Calculated properties

With AK13, we obtain for CaPbC$_{4}$N$_{4}$S$_{4}$ (space group C2) a theoretical minimum direct band gap of 3.809 eV.